Calculated properties

free-standing rs-GaN(110) (bulk space group Fm-3m, thickness of 10 cation layers), 2×2 cell, with 3 H2O taken up on each face per 50 Å² cell by r2SCAN+rVV10 (remark: not checked against measurements; the film's outer layers changed phase; sensitive to the arrangement of H; the k-mesh can miss a band edge) -> E_vac − E_CBM(bulk) averaged over both faces 2.71 eV